Computed values

r2SCAN gives PdV47N24 [No. 8] a density of 6.30 g/cm³, an energy above competing phases of 36 meV/atom, a cohesive energy of 5.75 eV/atom and a states at Fermi level of 0.55 per eV per atom.

r2SCAN predicts that BaCoO2 [No. 63] has a density of 6.05 g/cm³, an energy above competing phases of -31 meV/atom and a cohesive energy of 5.16 eV/atom.

r2SCAN+rVV10 gives cubic BaSnO3 [No. 221] a density of 7.23 g/cm³, an energy above competing phases of -41 meV/atom and a cohesive energy of 5.41 eV/atom. As measured, it has a density of 7.24 g/cm³.

r2SCAN+rVV10 gives Cu3AsTe4 [No. 121] a density of 6.17 g/cm³, an energy above competing phases of 9 meV/atom, a cohesive energy of 3.21 eV/atom and a states at Fermi level of 0.28 per eV per atom.

r2SCAN+rVV10 gives UN2 [No. 225] a density of 12.20 g/cm³, an energy above competing phases of -58 meV/atom and a cohesive energy of 6.82 eV/atom. Experiment gives it a density of 11.73 g/cm³ (face-centred cubic).

r2SCAN gives CoAl3 [No. 194] a density of 4.22 g/cm³, an energy above competing phases of -1 meV/atom, a cohesive energy of 4.24 eV/atom and a states at Fermi level of 0.17 per eV per atom.

r2SCAN predicts that BiN [No. 225] has a density of 11.10 g/cm³, a cohesive energy of 2.72 eV/atom and a states at Fermi level of 0.026 per eV per atom.

r2SCAN predicts that Zr8Pt24B [No. 99] (no spin) has a density of 16.92 g/cm³, a cohesive energy of 6.68 eV/atom and a states at Fermi level of 0.362 per eV per atom.

r2SCAN+rVV10 predicts that ordered Mg0.4Hg0.2Zn0.4Se [No. 119] has a density of 5.13 g/cm³, an energy above competing phases of 27 meV/atom and a cohesive energy of 3.06 eV/atom.

r2SCAN+rVV10 gives Ag2HgGeTe2S2 [Fmm2] a density of 6.19 g/cm³, an energy above competing phases of 71 meV/atom and a cohesive energy of 2.94 eV/atom.

r2SCAN predicts that In6ReO12 [No. 148] has a density of 7.57 g/cm³, an energy above competing phases of 42 meV/atom and a cohesive energy of 4.71 eV/atom.

PBEsol predicts that Zr35Ti36MnAl36 [No. 166] has a density of 5.09 g/cm³, an energy above competing phases of 48 meV/atom and a states at Fermi level of 0.98 per eV per atom.